When a pair made of substitutional Ge on the Zr site and substitutional Ge on the Zr site in monoclinic ZrO2 (minimum-energy configuration at every charge state) is calculated with DFT-HSE06 (remark: not checked against measurements), the P_min (q = -2, E_F at VBM), lowest principal value of the elastic dipole tensor P_ij (P > 0 for expansion) is -5.0 eV, the P_2 (principal elastic dipole components ordered P_1 ≤ P_2 ≤ P_3, positive = expansive), q = -2, E_F = E_VBM is 3.8 eV and the P_1 in the -2 charge state for E_F = E_v (elastic dipole principal values ordered P_1 ≥ P_2 ≥ P_3, positive for dilatation of the crystal) is 10.9 eV.

We ran DFT-HSE06 on a pair made of substitutional Ba on the Hf site and substitutional S on the O site in monoclinic HfO2 (minimum-energy configuration at every charge state) (remark: not checked against measurements) and found that its P_min (q = -2, E_F at VBM), lowest principal value of the elastic dipole tensor P_ij (P > 0 for expansion) is 15.7 eV, its P_2 (principal elastic dipole components ordered P_1 ≤ P_2 ≤ P_3, positive = expansive), q = -2, E_F = E_VBM is 39.5 eV and its P_1 in the -2 charge state for E_F = E_v (elastic dipole principal values ordered P_1 ≥ P_2 ≥ P_3, positive for dilatation of the crystal) is 49.7 eV.

We ran DD-r²SCAN on a pair made of substitutional B on the Si site and substitutional Mg on the Si site in α-quartz SiO2 (minimum-energy configuration at every charge state) (remark: the supercell may bias an open shell's anisotropy; not checked against measurements) and found that its P_min (q = -2, E_F at VBM), lowest principal value of the elastic dipole tensor P_ij (P > 0 for expansion) is -3.2 eV, its P_2 (principal elastic dipole components ordered P_1 ≤ P_2 ≤ P_3, positive = expansive), q = -2, E_F = E_VBM is 0.2 eV and its P_1 in the -2 charge state for E_F = E_v (elastic dipole principal values ordered P_1 ≥ P_2 ≥ P_3, positive for dilatation of the crystal) is 6.5 eV.

We ran HSEsol on Hf on Al's site next to Mg on Al's site in α-Al2O3 (R-3c) (in its lowest form at each charge) (remark: the supercell may bias an open shell's anisotropy; not checked against measurements) and found that its P_min (q = -1, E_F at VBM), lowest principal value of the elastic dipole tensor P_ij (P > 0 for expansion) is 12.6 eV, its P_2 (principal elastic dipole components ordered P_1 ≤ P_2 ≤ P_3, positive = expansive), q = -1, E_F = E_VBM is 33.2 eV and its P_1 in the -1 charge state for E_F = E_v (elastic dipole principal values ordered P_1 ≥ P_2 ≥ P_3, positive for dilatation of the crystal) is 33.2 eV.

When Au on Si's site next to Sb on Si's site in diamond cubic Si (Fd-3m) (in its lowest form at each charge) is calculated with DFT-HSE06 (remark: the spin is unsure), the P_min (q = +1, E_F at VBM), lowest principal value of the elastic dipole tensor P_ij (P > 0 for expansion) is 1.1 eV, the P_2 (principal elastic dipole components ordered P_1 ≤ P_2 ≤ P_3, positive = expansive), q = +1, E_F = E_VBM is 9.5 eV and the P_1 in the +1 charge state for E_F = E_v (elastic dipole principal values ordered P_1 ≥ P_2 ≥ P_3, positive for dilatation of the crystal) is 16.6 eV.

We ran DFT-HSE06 on a pair made of substitutional Cd on the Ga site and substitutional Si on the Ga site in GaN (minimum-energy configuration at every charge state) (remark: not checked against measurements) and found that its P_min (q = +1, E_F at VBM), lowest principal value of the elastic dipole tensor P_ij (P > 0 for expansion) is 1.1 eV, its P_2 (principal elastic dipole components ordered P_1 ≤ P_2 ≤ P_3, positive = expansive), q = +1, E_F = E_VBM is 3.4 eV and its P_1 in the +1 charge state for E_F = E_v (elastic dipole principal values ordered P_1 ≥ P_2 ≥ P_3, positive for dilatation of the crystal) is 7.6 eV.